compound  symmetry  system  functional  result
O₆Sr₂TiZr  I4/m, no. 87  uniaxial strain ε = -0.5% along [001]  rigid-ion Morse (force field)  energy relative to the unstrained cell 0.225 meV/atom; uniaxial stress, positive in tension -1.114 GPa
CoNiRuSi₆  I4mm, no. 107  -  r2SCAN  density of states within about 0.2 eV of the Fermi level 0.353 states/eV per atom
AuInCl4  C2/m  -  PET-OMat-S+D3(BJ) (machine-learned potential)  volume 26.3 Å³ per atom
ordered ZnS₀.₆Se₀.₄  R3m, no. 160  at 1 GPa  PBEsol  lowest optical phonon at the zone centre (negative if imaginary) 39.55 cm⁻¹; mean electronic relative permittivity 6.553